{"compound": "Cd3SnS2Se2", "space_group": "Pmm2", "method": "DFT-PBEsol", "density of states within about 0.2 eV of the Fermi level [states/eV per atom]": 0.142}
{"compound": "TiPtGe", "space_group": "P4/nmm", "system": "+2.25% biaxial strain parallel to (001), zero out-of-plane strain", "method": "SCAN", "density of states within about 0.2 eV of the Fermi level [states/eV per atom]": 0.337}
{"compound": "Ta2W3Ti2", "space_group": "R-3m", "method": "DFT-PBEsol", "density of states within about 0.2 eV of the Fermi level [states/eV per atom]": 1.194, "shear modulus (Hill average) [GPa]": 69.97, "Young's modulus (Hill average) [GPa]": 189.8, "elastic constant C11 [GPa]": 316.7, "elastic constant C12 [GPa]": 161.7, "elastic constant C13 [GPa]": 175.0}
{"compound": "ZrNbSi2Bi2", "space_group": "P4mm", "system": "-2.4% [001] uniaxial strain", "method": "DFT-PBEsol", "remark": "doubtful", "density of states within about 0.2 eV of the Fermi level [states/eV per atom]": 0.323}
{"compound": "Sc2SbSe", "space_group": "R-3m", "system": "fixed Sc2SbTe cell", "method": "GAM", "density of states within about 0.2 eV of the Fermi level [states/eV per atom]": 0.596, "mean Fermi velocity [10⁵ m/s]": 4.113}
{"compound": "SnGe2STe2", "space_group": "P-3m1", "system": "pressurized to 3 GPa", "method": "DFT-r2SCAN", "density of states within about 0.2 eV of the Fermi level [states/eV per atom]": 0.049}
{"compound": "Zr2IrRu3", "space_group": "R-3m", "system": "(0001) plane strained biaxially by +0.75%", "method": "DFT (LDA)", "remark": "doubtful: the average over energy may be far from the value at the Fermi level itself, and can even change the other way", "density of states within about 0.2 eV of the Fermi level [states/eV per atom]": 1.154}
{"compound": "Ti2SnN", "space_group": "P63/mmc", "method": "AM05", "density of states within about 0.2 eV of the Fermi level [states/eV per atom]": 0.750}